Simulation summary

Zn5TeSe4 (I-4m2) by r²SCAN (remark: signs depend on the cell's orientation) => d15 0.7 pC/N, d31 0.5 pC/N
KNdP4O12 (P21) by r²SCAN (remark: signs depend on the cell's orientation) => d14 3.8 pC/N, d16 -0.7 pC/N, d21 1.9 pC/N, d22 4.4 pC/N, d23 -2.4 pC/N, d25 3.8 pC/N
Ba2WMoO8 (I-4) by r²SCAN (remark: signs depend on the cell's orientation) => d14 0.5 pC/N, d15 -0.2 pC/N, d31 0.1 pC/N, d36 -0.1 pC/N
KGe3TaO9 (P-6c2) by r²SCAN (remark: signs depend on the cell's orientation) => d22 -0.7 pC/N